First-principles data

When Mg3Y2Sc (P4/mmm, no. 123) is calculated with GGA-PBEsol, the resistivity times mean free path, ρλ (in the basal plane) is 11.56 10⁻¹⁶ Ω m², the resistivity times mean free path, ρλ (along c) is 14.08 10⁻¹⁶ Ω m² and the Poisson's ratio (Hill average) is 0.286.
We ran GGA-PBEsol on LaCuSb (I41md) and found that its resistivity times mean free path, ρλ (in the basal plane) is 18.72 10⁻¹⁶ Ω m², its resistivity times mean free path, ρλ (along c) is 27.51 10⁻¹⁶ Ω m², its Poisson's ratio (Hill average) is 0.254, its longitudinal speed of sound in a polycrystal is 4.445 km/s, its transverse speed of sound in a polycrystal is 2.554 km/s and its elastic Debye temperature is 293.1 K.
When Hf2NiAu (P4mm, no. 99) (with the lattice vectors of Ti2NiAu) is calculated with GGA-PBEsol, the resistivity times mean free path, ρλ (in the basal plane) is 11.08 10⁻¹⁶ Ω m² and the resistivity times mean free path, ρλ (along c) is 14.84 10⁻¹⁶ Ω m².
When Ba (Im-3m, no. 229) (under biaxial strain of -1.5% in the (001) plane) is calculated with r²SCAN, the resistivity times mean free path, ρλ (in the basal plane) is 25.47 10⁻¹⁶ Ω m², the resistivity times mean free path, ρλ (along c) is 23.80 10⁻¹⁶ Ω m², the energy relative to the unstrained cell is 1.286 meV/atom and the mean in-plane stress, positive in tension is -0.195 GPa.
When ScCdAg2 (P4mm) is calculated with r²SCAN, the resistivity times mean free path, ρλ (in the basal plane) is 12.15 10⁻¹⁶ Ω m² and the resistivity times mean free path, ρλ (along c) is 11.14 10⁻¹⁶ Ω m².
When Sc4HfCu (P4/mmm, no. 123) is calculated with GGA-PBEsol, the resistivity times mean free path, ρλ (in the basal plane) is 12.35 10⁻¹⁶ Ω m², the resistivity times mean free path, ρλ (along c) is 18.43 10⁻¹⁶ Ω m², the Poisson's ratio (Hill average) is 0.272, the longitudinal speed of sound in a polycrystal is 4.646 km/s, the transverse speed of sound in a polycrystal is 2.600 km/s and the elastic Debye temperature is 312.4 K.
We ran GGA-PBEsol on La2Cu (I4/mcm) and found that its resistivity times mean free path, ρλ (in the basal plane) is 13.42 10⁻¹⁶ Ω m², its Poisson's ratio (Hill average) is 0.437, its longitudinal speed of sound in a polycrystal is 2.547 km/s, its transverse speed of sound in a polycrystal is 0.853 km/s and its elastic Debye temperature is 96.87 K.
We ran r²SCAN on Ru2GeSn (P4/mmm, no. 123) and found that its resistivity times mean free path, ρλ (in the basal plane) is 17.97 10⁻¹⁶ Ω m² and its resistivity times mean free path, ρλ (along c) is 20.84 10⁻¹⁶ Ω m².
We ran r²SCAN on Ti2InN (R3m, no. 160) and found that its resistivity times mean free path, ρλ (in the basal plane) is 14.86 10⁻¹⁶ Ω m² and its resistivity times mean free path, ρλ (along c) is 19.72 10⁻¹⁶ Ω m².
When LaCu3 (R-3m) is calculated with r²SCAN, the resistivity times mean free path, ρλ (in the basal plane) is 10.16 10⁻¹⁶ Ω m² and the resistivity times mean free path, ρλ (along c) is 20.94 10⁻¹⁶ Ω m².
We ran r²SCAN on TiRuRh2 (P4/mmm) and found that its resistivity times mean free path, ρλ (in the basal plane) is 6.143 10⁻¹⁶ Ω m² and its resistivity times mean free path, ρλ (along c) is 5.459 10⁻¹⁶ Ω m².
When CaLa3 (P-6m2) is calculated with GGA-PBEsol, the resistivity times mean free path, ρλ (in the basal plane) is 12.51 10⁻¹⁶ Ω m², the resistivity times mean free path, ρλ (along c) is 44.87 10⁻¹⁶ Ω m², the Poisson's ratio (Hill average) is 0.283, the longitudinal speed of sound in a polycrystal is 2.831 km/s, the transverse speed of sound in a polycrystal is 1.557 km/s and the elastic Debye temperature is 156.7 K.
When Hf2Mo (I4/mmm, no. 139) (with the lattice vectors of Nb2Mo) is calculated with r²SCAN, the resistivity times mean free path, ρλ (in the basal plane) is 5.558 10⁻¹⁶ Ω m² and the resistivity times mean free path, ρλ (along c) is 9.235 10⁻¹⁶ Ω m².
We ran r²SCAN on CaCuGe (P-6m2, no. 187) (with the lattice vectors of SrCuGe) and found that its resistivity times mean free path, ρλ (in the basal plane) is 11.60 10⁻¹⁶ Ω m².
We ran r²SCAN on Sc2AlGa (P4/mmm, no. 123) (with the lattice vectors of Sc2ZnGa) and found that its resistivity times mean free path, ρλ (in the basal plane) is 19.42 10⁻¹⁶ Ω m² and its resistivity times mean free path, ρλ (along c) is 19.17 10⁻¹⁶ Ω m².
We ran r²SCAN on Mg2ScSn (P4/mmm, no. 123) and found that its resistivity times mean free path, ρλ (in the basal plane) is 16.41 10⁻¹⁶ Ω m² and its resistivity times mean free path, ρλ (along c) is 17.87 10⁻¹⁶ Ω m².